Calculated properties

CuIn3As2S2 (space group P-4m2, tetragonal) was studied in DFT-HSE06, where its elastic constant C44 equals 36.58 GPa, its Poisson's ratio (Hill average) equals 0.304, its longitudinal speed of sound in a polycrystal equals 4.365 km/s, its transverse speed of sound in a polycrystal equals 2.315 km/s and its elastic Debye temperature equals 263.8 K.
GaAl2PAs2 (space group I-4m2, tetragonal) was studied in GFN1-xTB (tight binding), where its elastic constant C44 equals 41.94 GPa, its Poisson's ratio (Hill average) equals 0.286, its Vickers hardness (empirical estimate) equals 4.886 GPa, its longitudinal speed of sound in a polycrystal equals 5.331 km/s, its transverse speed of sound in a polycrystal equals 2.918 km/s and its elastic Debye temperature equals 344.8 K.
Within HISS, Ni6SiAs (space group P4/mmm, tetragonal) is found to have an elastic constant C44 of 103.4 GPa, a Poisson's ratio (Hill average) of 0.320, a longitudinal speed of sound in a polycrystal of 6.356 km/s, a transverse speed of sound in a polycrystal of 3.269 km/s and an elastic Debye temperature of 497.4 K.
ordered CdS0.75Se0.125Te0.125 (space group R3m, rhombohedral) was studied in DFT-PBEsol, where its elastic constant C44 equals 13.78 GPa, its Poisson's ratio (Hill average) equals 0.369, its longitudinal speed of sound in a polycrystal equals 3.892 km/s, its transverse speed of sound in a polycrystal equals 1.772 km/s and its elastic Debye temperature equals 200.3 K.
YZrZn2 (space group Fm-3m, cubic) was studied in DFT-HSE06, where its elastic constant C44 equals 63.63 GPa, its Poisson's ratio (Hill average) equals 0.270, its longitudinal speed of sound in a polycrystal equals 4.765 km/s, its transverse speed of sound in a polycrystal equals 2.674 km/s and its elastic Debye temperature equals 323.3 K.
ordered Ba0.5Sr0.5AgP (space group P-3m1, trigonal) was studied in PBEsol+SOC, where its elastic constant C44 equals 34.62 GPa, its Poisson's ratio (Hill average) equals 0.244, its longitudinal speed of sound in a polycrystal equals 4.369 km/s, its transverse speed of sound in a polycrystal equals 2.542 km/s and its elastic Debye temperature equals 292.2 K.
Rh2CoAl4 (space group R-3m, rhombohedral) was studied in MACE-MPA-0 (machine-learned potential), where its elastic constant C44 equals 66.40 GPa, its Poisson's ratio (Hill average) equals 0.284, its longitudinal speed of sound in a polycrystal equals 6.489 km/s, its transverse speed of sound in a polycrystal equals 3.563 km/s and its elastic Debye temperature equals 485.6 K.
Ag2TeF6 (space group P-31m, trigonal) was studied in DFT-PBEsol (remark: doubtful: it relaxed to a cell whose proportions differ from the given one's by over 8%), where its elastic constant C44 equals 4.63 GPa.